Computed values

crystal; symmetry; system; theory; remark; log₁₀ cv for 50% Cl trapping at 100 °C (cv in vacancies per host atom); log₁₀ cv for 50% Cl trapping at 400 °C (cv in vacancies per host atom); log₁₀ cv for 50% Cl trapping at 800 °C (cv in vacancies per host atom)
Al3Nb; #139; Cl bound to the Al vacancy, lowest in energy of the symmetry-distinct Al sites; r2SCAN+rVV10 on rescaled r2SCAN geometries; not checked against measurements; -63.2; -35.1; -22.0
Ti2N; #136; Cl bound to the N vacancy; r2SCAN+rVV10 on rescaled r2SCAN geometries; "not checked against measurements; the lowest interstitial has a host atom off its site, which may take a high barrier to reach; in the undisturbed crystal it would dissolve less, bind to vacancies more strongly and perhaps move faster"; -25.5; -13.9; -8.5
TiB2; #191; Cl bound to the B vacancy; r2SCAN+rVV10 on rescaled r2SCAN geometries; not checked against measurements; -88.4; -49.3; -31.1